DFT results

rhombohedral Hf$_5$CN$_4$ [R$\bar{3}$m], +1.5% (0001) biaxial strain / GGA-PBEsol / electronic density of states near the Fermi level (within about 0.2 eV) 0.278 states/eV per atom / energy relative to the unstrained structure 8.204 meV/atom / average of the two in-plane principal stresses (tension taken as positive) 7.647 GPa
tetragonal MoGeNi [I4mm], in the unit cell of MoGeSi / GGA-PBE / electronic density of states near the Fermi level (within about 0.2 eV) 1.114 states/eV per atom / Fermi velocity averaged over the Fermi surface 2.792 10⁵ m/s
trigonal copper cadmium oxide CuCdO$_2$ [P3m1] / LDA / electronic density of states near the Fermi level (within about 0.2 eV) 0.733 states/eV per atom / Fermi velocity averaged over the Fermi surface 1.920 10⁵ m/s
orthorhombic CuPtAsS$_2$ [Cmc2$_1$], -1.2% uniaxial deformation along [010] / r²SCAN (remark: doubtful) / electronic density of states near the Fermi level (within about 0.2 eV) 0.064 states/eV per atom
hcp Li [P63/mmc] / WC / electronic density of states near the Fermi level (within about 0.2 eV) 0.492 states/eV per atom / Fermi velocity averaged over the Fermi surface 7.914 10⁵ m/s
rhombohedral lead germanide PbGe$_3$ [R3m], in the unit cell of SnGe$_3$ / LDA / electronic density of states near the Fermi level (within about 0.2 eV) 0.082 states/eV per atom
cubic perovskite CoSrO$_3$ / GGA-PBEsol / electronic density of states near the Fermi level (within about 0.2 eV) 0.674 states/eV per atom / spin polarization near E$_F$ -73.99 % / maximum local spin moment 1.902 μB [observed: ordered moment 2.1 μB (cubic perovskite, polycrystal, for Co, electrochemical synthesis)]
trigonal AlGa$_2$P$_2$Sb [P3m1], in the unit cell of Ga$_2$AlP$_2$As / LDA / electronic density of states near the Fermi level (within about 0.2 eV) 0.058 states/eV per atom